Q: What does r2SCAN+rVV10 with HSE06 band edges give for Fm-3m LuS(100) on Pnma SrSnO3(101), fit 2 (remark: this method failed a lab check: a barrier's change between two metals on one substrate)?
A: The n-SBH is -0.291 eV and the p-SBH is 3.87 eV.

Q: What does r2SCAN+rVV10 with HSE06 band edges give for Fm-3m TaC(100) on Fm-3m SrO(100) (remark: this method failed a lab check: a barrier's change between two metals on one substrate)?
A: The n-SBH is 1.51 eV and the p-SBH is 3.26 eV.

Task: estimate the r2SCAN+rVV10 with HSE06 band edges result for 1L-MoSSe (Se side down)/NbN(100) (remark: this method failed a lab check: a barrier's change between two contacts, against spectra).
Answer: n-SBH 0.352 eV and p-SBH 1.60 eV

Task: estimate the r2SCAN with HSE06 band edges result for a Dy/BeTe(001) stack (remark: this method failed a lab check: a barrier's change between two contacts on one III–V crystal; this method failed a lab check: a barrier's change between two nitrides or other such compounds on Si or Ge; 4f levels left out).
Answer: n-SBH 0.854 eV and p-SBH 1.55 eV

Task: estimate the r2SCAN with HSE06 band edges result for a CoSi2/GaP(110) stack (remark: this method failed a lab check: a barrier's change between two contacts on one III–V crystal; this method failed a lab check: a barrier's change between two nitrides or other such compounds on Si or Ge).
Answer: n-SBH 1.33 eV and p-SBH 0.902 eV

Q: What does r2SCAN+rVV10 with HSE06 band edges give for Fm-3m HfC(100) on P-4m2 Si3Ge(112) [diamond structure (110)] (remark: this method failed a lab check: a barrier's change between two metals on one substrate)?
A: The n-SBH is 0.00309 eV and the p-SBH is 0.822 eV.

Task: estimate the r2SCAN+rVV10 with HSE06 band edges result for tetragonal Zr3Te(110) on top of cubic Rb2Se(110) (remark: this method failed a lab check: a barrier's change between two metals on one substrate).
Answer: n-SBH 0.235 eV and p-SBH 2.40 eV

Q: What does r2SCAN with HSE06 band edges give for an Y3Si5/InP(110) stack (remark: this method failed a lab check: a barrier's change between two contacts on one III–V crystal; this method failed a lab check: a barrier's change between two nitrides or other such compounds on Si or Ge)?
A: The n-SBH is -0.0743 eV and the p-SBH is 1.41 eV.

Task: estimate the r2SCAN+rVV10 with HSE06 band edges result for rutile RuO2(100) on top of orthorhombic MoO3(100) (remark: this method failed a lab check: a barrier's change between two metals on one substrate).
Answer: n-SBH 0.285 eV and p-SBH 2.92 eV

Task: estimate the r2SCAN+rVV10 with HSE06 band edges result for Im-3m Fe(110) on P4/nmm BiOCl(001), fit 2 (remark: this method failed a lab check: a barrier's change between two metals on one substrate).
Answer: n-SBH -0.371 eV and p-SBH 3.73 eV

Q: What does r2SCAN with HSE06 band edges give for a ScSi/Cd2SeTe(110) stack (remark: this method failed a lab check: a barrier's change between two contacts on one III–V crystal; this method failed a lab check: a barrier's change between two nitrides or other such compounds on Si or Ge)?
A: The n-SBH is 0.0916 eV and the p-SBH is 1.00 eV.

Q: What does r2SCAN+rVV10 with HSE06 band edges give for monolayer ZrS2 on As(01-12) (remark: this method failed a lab check: a barrier's change between two contacts, against spectra)?
A: The n-SBH is 0.262 eV and the p-SBH is 1.72 eV.

Task: estimate the r2SCAN+rVV10 with HSE06 band edges result for a Pd(001)/BeO(10−10) stack.
Answer: n-SBH 5.72 eV

Task: estimate the r2SCAN+rVV10 with HSE06 band edges result for CsCl-type PrCd(100) on top of cubic CaO(100) (remark: this method failed a lab check: a barrier's change between two metals on one substrate; 4f levels left out).
Answer: n-SBH 0.939 eV and p-SBH 4.37 eV

Task: estimate the r2SCAN+rVV10 with HSE06 band edges result for rhombohedral Sb(0001) on top of trigonal CaI2(0001) (remark: this method failed a lab check: a barrier's change between two metals on one substrate).
Answer: n-SBH 1.79 eV and p-SBH 2.48 eV

Q: What does r2SCAN+rVV10 with HSE06 band edges give for Fd-3m NdMg2(111) on P63/mmc K3Sb(10-10), fit 2 (remark: this method failed a lab check: a barrier's change between two metals on one substrate; 4f levels left out)?
A: The n-SBH is -0.483 eV and the p-SBH is 1.35 eV.

Q: What does r2SCAN+rVV10 with HSE06 band edges give for Pm-3m HoRh(110) on Fm-3m KI(100) (remark: this method failed a lab check: a barrier's change between two metals on one substrate; 4f levels left out)?
A: The n-SBH is 1.30 eV and the p-SBH is 3.41 eV.

When Hf on HfO2 is measured, the Schottky barrier for electrons is 2.15 eV (passive film grown on the metal, in electrolyte, internal photoemission).
Task: estimate the r2SCAN+rVV10 with HSE06 band edges result for a Hf(0001)/baddeleyite-structured HfO2(001) stack.
Answer: n-SBH 1.15 eV

Q: What does r2SCAN+rVV10 with HSE06 band edges give for fcc Pt(100) on top of zircon-type HfSiO4(110) (remark: this method failed a lab check: a barrier's change between two metals on one substrate)?
A: The n-SBH is 2.97 eV and the p-SBH is 4.32 eV.

Task: estimate the r2SCAN with hybrid band edges result for amorphous AlNbO4/GaN (remark: a learned potential made the glass; this method failed a lab check: barrier for electrons).
Answer: conduction band discontinuity (AlNbO4 relative to GaN) 1.29 eV

Q: What does r2SCAN+rVV10 with HSE06 band edges give for P63/mmc PtSn(10-11) on P63/mmc BN(0001) (remark: this method failed a lab check: a barrier's change between two metals on one substrate)?
A: The n-SBH is 2.80 eV and the p-SBH is 2.71 eV.

Q: What does r2SCAN+rVV10 with HSE06 band edges give for fcc Cu(100) on top of scheelite CaWO4(001), fit 2 (remark: this method failed a lab check: a barrier's change between two metals on one substrate)?
A: The n-SBH is 0.832 eV and the p-SBH is 4.75 eV.

Task: estimate the r2SCAN+rVV10 with HSE06 band edges result for P-31m Ta2N(10-10) on R-3c Ga2O3(01-12) (remark: this method failed a lab check: a barrier's change between two metals on one substrate).
Answer: n-SBH 0.552 eV and p-SBH 4.08 eV

Q: What does r2SCAN+rVV10 with HSE06 band edges give for marcasite-type NiSb2(101) on top of cubic Ge(100) (remark: this method failed a lab check: a barrier's change between two metals on one substrate)?
A: The n-SBH is 0.714 eV and the p-SBH is -0.0428 eV.